1. F6LiRb2Y in Fm-3m, ion: Li, by: vacancy: the learned potential PET-MAD (on structures that it relaxed and DFT didn't) Li vacancy migration barrier from a machine-learned potential 2.25 eV, E_m(V_Li) for 3D percolation (MLIP) 2.25 eV
2. As3Li5Mo in C2/m, ion: Li, by: vacancy: the learned potential PET-MAD (on structures that it relaxed and DFT didn't) Li vacancy migration barrier from a machine-learned potential 0.43 eV, E_m(V_Li) for 3D percolation (MLIP) 0.53 eV
3. LiO4RhSi in Imma, ion: Li, by: vacancy: the learned potential PET-MAD (on structures that it relaxed and DFT didn't) Li vacancy migration barrier from a machine-learned potential 0.17 eV, E_m(V_Li) for 3D percolation (MLIP) 0.52 eV
4. Cl5CuLi4 in P2/m, ion: Li, by: vacancy: the learned potential PET-MAD (on structures that it relaxed and DFT didn't) Li vacancy migration barrier from a machine-learned potential 0.34 eV, E_m(V_Li) for 3D percolation (MLIP) 0.79 eV